Computed values

At the HSE06 on r²SCAN+rVV10 geometries level, Si-doped polar orthorhombic (Pca2_1) HfO$_{2}$ with Si on 6.25% of the cation sites and uncompensated vacancies on 3.12% of the O sites (stress-free, one quasi-random Hf30Si2O62 cell, uniform polarization reversal with oxygen crossing the cation planes, through Pbcm) shows a computed band-gap energy (at the transition state) of 1.7 eV.